First-principles data

crystal	space group	case	theory	remark	result
Si: the Si(001) surface with 1 C and 2 H added, and 2 Si removed, structure 9b166e	-	-	PBEsol	-	energy from the start -0.63 eV
trigonal Bi9Zn2Br9	P321	-	HSE06 hybrid DFT	-	computed band gap 0.88 eV
rhombohedral ordered Hg0.5Cd0.5O	R-3m	(01-12) surface plane	r²SCAN+rVV10	-	ionization energy 5.33 eV
orthorhombic Nd2NiGe3	Pmm2	-	r2SCAN meta-GGA	-	density 7.39 g/cm³; energy above competing phases 42 meV/atom; states at Fermi level 0.49 per eV per atom
monoclinic TlPbCuO2	P21/m	-	r²SCAN+rVV10	-	volume 20.6 Å³ per atom
silicon–germanium with 5% germanium content, grown at 580 °C and doped with aluminum to 10^16.1 atoms/cm³	-	-	r²SCAN	an upper limit	log10 of the compensating charge per cm³ 12
MoS2: monolayer MoS2 with 1 Mo, 1 N and 2 O added, and 2 S removed, structure 503f42	-	-	r2SCAN meta-GGA	-	energy from the start -0.97 eV
tetragonal Sr2O(O2)	P4/mmm	-	r²SCAN+rVV10	-	density 4.72 g/cm³; energy above competing phases 78 meV/atom; cohesive energy 4.92 eV/atom